Calculated properties

Within LAK on r²SCAN geometries, a Ga atom (bonded to 4 O at 1.81 to 1.89 Å) in a-InGaZnO4 model prepared by cooling at 270 K/ps (pristine structure from quench run 7) (remark: such values missed their lab check; a learned potential made the glass) is found to have a ⁷¹Ga quadrupole coupling constant (C_Q) of 16.5 MHz.